Calculated properties

Within r²SCAN ΔSCF on r²SCAN+rVV10 geometries, a Si atom (in Cl5Si2; bonded to 3 Cl and Si) of the adsorbed product of the step O-H* + Si2Cl6 → O-Si(SiCl3)Cl2* + HCl (SiCl3 = trichlorosilyl) on amorphous Al2O3 bearing 7.2 OH groups per square nanometer (surface concentration Γ = 0.90 nm⁻²) (remark: its lab check passed, but had no case like this; one small patch, and a learned potential made the glass; the surface is metastable, as it has a lower form; the product may have lower forms) is found to have a Si 2p3/2 binding energy (referenced to the vacuum level of the adsorbate-free surface, calibrated to one measured line) of 107.98 eV.
A surface Si atom (bonded to 3 N, and to O of the adsorbate; 0.2 Å below the adsorbate-free surface's top heavy atom) beside intact adsorbed N2O on clean β-Si3N4(0001) surface (surface concentration Γ = 0.67 nm⁻²) was studied in HSE06 ΔSCF on r²SCAN+rVV10 geometries (remark: its lab check passed, but had no case like this; the surface is metastable, as it has a lower form), where its Si 2p3/2 binding energy (referenced to the vacuum level of the adsorbate-free surface, calibrated to one measured line) equals 108.27 eV and its E_B(Si 2p3/2) − E_B(substrate Si 2p3/2) equals 1.45 eV.
Within PBEsol ΔSCF on r²SCAN+rVV10 geometries, a surface Si atom (bonded to Cl and 2 Ge, and to N of the adsorbate; 1.9 Å below the adsorbate-free surface's top heavy atom) beside reacted NF3 (split into FN (on Ge and Si), F (on Si) and F (on Ge)) on Si0.5Ge0.5(100)-(2×1):Cl with one Cl per dimer atom (surface concentration Γ = 0.82 nm⁻²) (remark: one random arrangement of the alloy; other products may be lower) is found to have a Si 2p3/2 binding energy (referenced to the vacuum level of the adsorbate-free surface, calibrated to one measured line) of 106.36 eV and an E_B(Si 2p3/2) − E_B(substrate Si 2p3/2) of 0.99 eV.
A Si atom (in SiH2; bonded to 2 H, and to 2 Pt of the surface) of the adsorbed product of the step SiH2Cl* → SiH2* + Cl* (earlier: SiH2Cl2 dissociates at its bond to Cl) on clean (111) surface of platinum (surface concentration Γ = 0.94 nm⁻²) was studied in PBEsol ΔSCF on r²SCAN+rVV10 geometries (remark: its lab check passed, but had no case like this; the program warned about the relaxation's electronic state; the product may have lower forms), where its E_B(Si 2p3/2) (E_F = 0, calibrated to one experimental line) equals 99.41 eV.
A Si atom (in H8NSi3; bonded to 3 H and N, and to Cu of the surface) of reacted trisilylamine (split into H8NSi3 (on Cu) and H (on Cu)) on clean (100) surface of copper (surface concentration Γ = 0.99 nm⁻²) was studied in RPBE ΔSCF on r²SCAN+rVV10 geometries (remark: its lab check passed, but had no case like this; other products may be lower), where its E_B(Si 2p3/2) (E_F = 0, calibrated to one experimental line) equals 101.04 eV.
Within PBEsol ΔSCF on r²SCAN+rVV10 geometries, a surface Si atom (bonded to 4 Ni and Si, and to C of the adsorbate; 0.1 Å above the adsorbate-free surface's top heavy atom) beside intact adsorbed Cr(CO)6 on clean NiSi(010) (Pnma setting, b the shortest axis) (surface concentration Γ = 0.89 nm⁻²) (remark: its lab check passed, but had no case like this; the thin slab distorts; the surface is metastable, as it has a lower form; at best metastable, as a reacted form is lower) is found to have an E_B(Si 2p3/2) (E_F = 0, calibrated to one experimental line) of 99.29 eV and an E_B(Si 2p3/2) − E_B(substrate Si 2p3/2) of -0.47 eV.
Within PBEsol ΔSCF on r²SCAN+rVV10 geometries, a Si atom (in SiH2; bonded to 2 H, and to 2 O of the surface) of reacted SiH2Cl2 (split into SiH2 (on O) and 2 × Cl (on Ga)) on clean β-Ga2O3(010) surface (surface concentration Γ = 0.73 nm⁻²) (remark: its lab check passed, but had no case like this; the surface is metastable, as it has a lower form; other products may be lower) is found to have a Si 2p3/2 binding energy (referenced to the vacuum level of the adsorbate-free surface, calibrated to one measured line) of 107.77 eV.
A surface Si atom (bonded to 3 Si, and to N of the adsorbate; 0.4 Å below the adsorbate-free surface's top heavy atom) beside reacted SiH2(NHtBu)2 (split into C8H21N2Si (on Si) and H (on Si)) on bare Si(100) in the p(2×2) buckled-dimer reconstruction (surface concentration Γ = 0.42 nm⁻²) was studied in HSE06 ΔSCF on r²SCAN+rVV10 geometries (remark: its lab check passed, but had no case like this; other products may be lower), where its Si 2p3/2 binding energy (referenced to the vacuum level of the adsorbate-free surface, calibrated to one measured line) equals 105.06 eV and its E_B(Si 2p3/2) − E_B(substrate Si 2p3/2) equals 0.77 eV.
A Si atom (bonded to N and 3 C) of intact adsorbed SiMe3(NMe2) on clean monoclinic HfO2(001) surface (surface concentration Γ = 0.95 nm⁻²) was studied in HSE06 ΔSCF on r²SCAN+rVV10 geometries (remark: its lab check passed, but had no case like this; the surface is metastable, as it has a lower form; a bond of the surface opens), where its Si 2p3/2 binding energy (referenced to the vacuum level of the adsorbate-free surface, calibrated to one measured line) equals 106.58 eV.
A surface Si atom (bonded to 4 Co and 3 Si, and to Hf of the adsorbate; 1.5 Å below the adsorbate-free surface's top heavy atom) beside reacted HfI4 (split into HfI3 (on Co and Si) and I (on Co and Si)) on clean CoSi2(111) with the surface stacking sequence Si/Co/Si (surface concentration Γ = 0.91 nm⁻²) was studied in PBEsol ΔSCF on r²SCAN+rVV10 geometries (remark: its lab check passed, but had no case like this; other products may be lower), where its E_B(Si 2p3/2) (E_F = 0, calibrated to one experimental line) equals 99.50 eV and its E_B(Si 2p3/2) − E_B(substrate Si 2p3/2) equals -0.08 eV.
Within PBEsol ΔSCF on r²SCAN+rVV10 geometries, a Si atom (bonded to 3 H, and to Ir of the surface) of intact adsorbed SiH3 on clean (111) surface of iridium (surface concentration Γ = 0.98 nm⁻²) (remark: its lab check passed, but had no case like this; at best metastable, as a reacted form is lower) is found to have an E_B(Si 2p3/2) (E_F = 0, calibrated to one experimental line) of 98.86 eV.
A surface Si atom (bonded to 4 Ti and 2 Si, and to C of the adsorbate; level with the adsorbate-free surface's top heavy atom; one of 2 alike) beside reacted CF2 (split into CF (on Si and Ti) and F (on Ti)) on clean C54 TiSi2(001) surface (surface concentration Γ = 0.64 nm⁻²) was studied in PBEsol ΔSCF on r²SCAN+rVV10 geometries (remark: its lab check passed, but had no case like this; the thin slab distorts; the surface is metastable, as it has a lower form; other products may be lower), where its E_B(Si 2p3/2) (E_F = 0, calibrated to one experimental line) equals 99.48 eV and its E_B(Si 2p3/2) − E_B(substrate Si 2p3/2) equals 0.33 eV.
Within PBEsol ΔSCF on r²SCAN+rVV10 geometries, a surface Si atom (bonded to 3 O and F, and to O of the adsorbate; 1.3 Å below the adsorbate-free surface's top heavy atom) beside intact adsorbed AlMe2(OiPr) on α-cristobalite SiO2(101) slab with a surface F density of 4.9 atoms/nm² (surface concentration Γ = 0.61 nm⁻²) (remark: its lab check passed, but had no case like this) is found to have a Si 2p3/2 binding energy (referenced to the vacuum level of the adsorbate-free surface, calibrated to one measured line) of 109.60 eV and an E_B(Si 2p3/2) − E_B(substrate Si 2p3/2) of 0.10 eV.
A Si atom (in C8H21N2Si; bonded to H and 2 N, and to O of the surface) of reacted SiH2(NHtBu)2 (split into C8H21N2Si (on O) and H (on Mo)) on Mo(110)-(2×1) with 0.5 ML of O in threefold hollow sites (surface concentration Γ = 0.55 nm⁻²) was studied in r²SCAN ΔSCF on r²SCAN+rVV10 geometries (remark: its lab check passed, but had no case like this; other products may be lower), where its E_B(Si 2p3/2) (E_F = 0, calibrated to one experimental line) equals 101.75 eV.
A Si atom (in H2ISi; bonded to 2 H and I, and to O of the surface) of reacted SiH2I2 (split into H2ISi (on O) and I (on Ti)) on hydroxylated (001) surface of anatase TiO2 with 4.7 terminal OH groups per nm² (surface concentration Γ = 0.78 nm⁻²) was studied in PBEsol ΔSCF on r²SCAN+rVV10 geometries (remark: its lab check passed, but had no case like this; the real surface's full reconstruction is left out; other products may be lower), where its Si 2p3/2 binding energy (referenced to the vacuum level of the adsorbate-free surface, calibrated to one measured line) equals 106.62 eV.
Within HSE06 ΔSCF on r²SCAN+rVV10 geometries, a Si atom (in ClH2Si; bonded to 2 H and Cl, and to As of the surface) of reacted SiH2Cl2 (split into ClH2Si (on As) and Cl (on Ga)) on clean In0.5Ga0.5As(110) surface (surface concentration Γ = 0.69 nm⁻²) (remark: its lab check passed, but had no case like this; the alloy is an ordered stand-in; other products may be lower) is found to have a Si 2p3/2 binding energy (referenced to the vacuum level of the adsorbate-free surface, calibrated to one measured line) of 106.35 eV.